Crystal & System & Method & Remark & Result \\
\hline
system of one He atom and a single unsupported 1H-MoSe$_2$ sheet without defects & in its well within the opening & r2SCAN+rVV10 & - & size of the largest atomic moment that opposes the main one (in its PAW sphere) 0.80 μB; size of the largest atomic moment (in its PAW sphere) 0.80 μB \\
one He atom on free-standing monolayer 1H-MoS2 with a hole of one ring (three Mo and three S columns) & at the transition state for passing through & HSE06-D3(BJ) on r2SCAN+rVV10 geometries & - & size of the largest atomic moment that opposes the main one (in its PAW sphere) 0.56 μB; size of the largest atomic moment (in its PAW sphere) 0.66 μB; theoretical gap between the filled and empty levels at Γ (in a periodic sheet of 72 atoms) 0.88 eV \\
one Cl2 molecule on free-standing graphene with a six-atom hole (one ring) & dissociated and chemisorbed & RPBE-D3(0) on r2SCAN+rVV10 geometries & one such state, which may not be the lowest & size of the largest atomic moment that opposes the main one (in its PAW sphere) 0.50 μB; size of the largest atomic moment (in its PAW sphere) 0.50 μB \\